Computed values

| crystal | symmetry | case | method | remark | result | measured |
|---|---|---|---|---|---|---|
| Cs2PtH6 | Fm-3m, #225 | - | DFT (PBEsol) | without LO-TO splitting | highest optical phonon frequency at Γ 2102 cm^-1 | - |
| 6H-SiC | P63mc | +1% biaxial strain in the (0001) plane | DFT (PBE) | - | electron band mass 0.46 m_e | unstrained SiC (6H, P63mc): electron mass = 0.69 m_e |